When tetragonal ordered Mg$_{0.5}$Cd$_{0.5}$Te [P$\bar{4}$m2, #115] is calculated with HSE06, the ε(0) is 8.7.
When La3AuO [Pnma] is calculated with r2SCAN, the atomic volume is 25.5 Å³ per atom.
When rhombohedral Sc$_{2}$GeTe$_{4}$ [R$\bar{3}$m, #166] is calculated with vdW-DF3-opt2, the atomic volume is 28.7 Å³ per atom.
We ran r²SCAN+U on the monoclinic NiMnP$_{2}$O$_{7}$ (20$\bar{1}$) surface [C2, #5] and found that its surface energy σ is 0.86 J m-2.
When tetragonal La$_{7}$Ni$_{16}$ [I$\bar{4}$2m, #121] is calculated with r2SCAN, the plasma energy ħω_p (r2SCAN) is 1.79 eV, the ρ(300 K) for 8 nm × 8 nm wire from r2SCAN is 192.9 μΩ cm, the electrical resistivity due to phonon scattering at 77 K, calculated with Ziman's formula and the r2SCAN functional is 32.68 μΩ cm, the r2SCAN Drude scattering time τ at 300 K is 9.2 fs, the temperature coefficient of the phonon-limited resistivity at 300 K in r2SCAN is 0.348 % per K and the ratio of the largest to the smallest principal resistivity is 1.06.
We ran r²SCAN+rVV10 on trigonal Rb$_{2}$BaO$_{2}$ [P$\bar{3}$m1, #164] and found that its atomic volume is 24.2 Å³ per atom.
We ran r2SCAN on orthorhombic Ca$_{2}$Zn$_{2}$Si$_{3}$ [Cmcm, #63] and found that its bulk resistivity at room temperature is 87.4 μΩ cm.
When orthorhombic zirconium(IV) nitride [Pnma, #62] is calculated with HSE06, the calculated direct gap E$_{g}$^dir is 1.98 eV. Experiment gives Zr3N4 (cubic Th3P4 type, I-43d) a band gap of 1.6 eV (direct; spectroscopy combined with theory, soft X-ray spectroscopy).
When rhombohedral Ge$_{5}$Te$_{6}$ [R$\bar{3}$, #148] is calculated with r2SCAN, the atomic volume is 31.2 Å³ per atom.
When rhombohedral Li$_{2}$ZrWO$_{6}$ [R3, #146] is calculated with PBEsol, the maximum longitudinal piezoelectric stress coefficient is 3.07 C m⁻², the largest d$_{33}$ over all crystal orientations is 17.1 pC/N, the g$_{33}$,max is 39.9 mV m/N, the largest shear component of the piezoelectric tensor d$_{ij}$ is 34.0 pC/N, the hydrostatic charge constant (d$_{h}$) is 3.0 pC/N and the max. k_t² is 10.9 %.
We ran Boltzmann equation in r²SCAN on garnet-type La$_{3}$Sc$_{2}$Ga$_{3}$O$_{12}$ and found that its fractional contribution of intermode tunnelling to κ$_{ph}$ at T = 300 K from the phonon Boltzmann equation in r2SCAN is 12.36 %, its ratio of κ$_{L}$ in the most conductive direction to that in the least conductive at 300 K (Boltzmann transport, r²SCAN) is 1.00, its worst-direction phonon thermal conductivity k$_{ph}$ at 300 K (Boltzmann transport, r2SCAN) is 6.62 W/(m·K), its average phonon broadening relative to mode frequency at 300 K from the BTE with the r2SCAN functional is 1.48 % and its isotropic average of the lattice thermal conductivity at 300 K at the r2SCAN level is 6.62 W/(m·K).
We ran a model fitted to full electron-phonon transport (PBEsol, on bands fitted to HSE06's) on calcite-type InBO3 [R-3c] and found that its peak directionally averaged thermoelectric power factor for electrons, predicted by a model fit to full matrix elements is 2.6 μW/(cm K²).
When trigonal RhPd$_{2}$Be$_{3}$ [P$\bar{3}$m1, #164] is calculated with r²SCAN, from the optical spectrum, the intraband plasma energy ħω_p is 5.58 eV.
We ran r2SCAN on rhombohedral Cs$_{10}$Mo$_{6}$N$_{15}$ [R$\bar{3}$c, #167] (remark: without scattering by electrons; metallic, and in good metals electrons carry most of the heat; the lattice part leaves out scattering by electrons, so may be too high) and found that its κ$_{L}$ along a at 300 K (BTE, r2SCAN) is 0.57 W/(m·K), its lattice thermal conductivity along the b axis at 300 K (BTE, r2SCAN) is 0.57 W/(m·K), its c-axis phonon thermal conductivity κ$_{ph}$ at T = 300 K (Boltzmann transport equation, r²SCAN meta-GGA) is 1.27 W/(m·K), its mean κ$_{lat}$ at 300 K with no phonon–isotope scattering (r2SCAN phonon BTE) is 0.80 W/(m·K) and its largest eigenvalue of κ$_{lat}$ (r2SCAN, phonon BTE, T = 300 K) is 1.27 W/(m·K).
We ran r²SCAN+rVV10 on the tetragonal AcIr$_{2}$In$_{2}$ (213) surface [I4/mmm, #139] and found that its work function is 3.64 eV.
We ran r2SCAN on the tetragonal SrIr$_{4}$B$_{4}$ (310) surface [P4$_{2}$/n, #86] and found that its work function is 4.37 eV.